DFT results

According to PBEsol, Ba3AsClBr2 in P4/mmm has an electron effective mass m* of 0.36 m₀.
At the LDA level, Pb4Nb2O9 in P63/m shows an electron effective mass m* of 1.07 m₀.
At the r2SCAN level, ordered Hg0.2Mg0.8S in I-4 (+3% [110] uniaxial strain) shows an electron effective mass m* of 0.31 m₀.
At the r2SCAN+D3(BJ) level, C10H2I2O2S2 in P21/c (P = 4.5 GPa) (remark: doubtful) shows an electron effective mass m* of 2.64 m₀.
At the HSE06 level, InGaAl5P7 in R3m (-1% (0001) biaxial strain) shows an electron effective mass m* of 0.32 m₀.
At the TASK level, Pb4Sn2STe5 in P3m1 (remark: doubtful) shows an electron effective mass m* of 0.28 m₀.
At the MS2 level, InSeI in P3m1 shows an electron effective mass m* of 0.48 m₀.
According to MS1, Ag2GeS2Te in Imm2 has an electron effective mass m* of 0.09 m₀.
According to rVV10, C4H10NO5Re in Pca21 (P = 1.5 GPa) (remark: doubtful) has an electron effective mass m* of 8.37 m₀.
At the r2SCAN level, Y6IrO12 in R-3 (remark: doubtful) shows an electron effective mass m* of 2.39 m₀.
According to rVV10, C8H6CrSe4 in P-1 (remark: doubtful) has an electron effective mass m* of 2.12 m₀.
According to HSE06, ilmenite-type ZnTiO3 in R-3 (+0.5% uniaxial strain along [0001]) has an electron effective mass m* of 2.69 m₀.
At the BLYP level, La2Se2HF in P-6m2 shows an electron effective mass m* of 0.71 m₀.
At the r2SCAN level, BaHSeI in P63mc shows an electron effective mass m* of 0.71 m₀.
According to r2SCAN+rVV10, C5Cl3MnO5Sn in P21/c (+2% (001) biaxial strain) has an electron effective mass m* of 1.91 m₀.
At the rev-vdW-DF2 level, TiW2O8 in P-3m1 (at the lattice parameters of ZrW2O8) shows an electron effective mass m* of 0.97 m₀.